Simulation summary

At the G0W0 with the Bethe-Salpeter equation (from r2SCAN) level, cubic Ba2InNbO6 (Fm-3m, #225) shows a theoretical optical band gap (G0W0-BSE) of 4.45 eV, an energy of the lowest-lying direct excitonic state at the G₀W₀+BSE level of 4.51 eV and a theoretical Eb of the optical-gap exciton of 1.02 eV. At the G0W0 with the Wannier-Mott model (from r2SCAN) level, Zn2InSbO6 (R3) (remark: with the binding by the Wannier-Mott model) shows a theoretical optical band gap (G0W0-BSE) of 3.38 eV and an energy of the lowest-lying direct excitonic state at the G₀W₀+BSE level of 3.38 eV.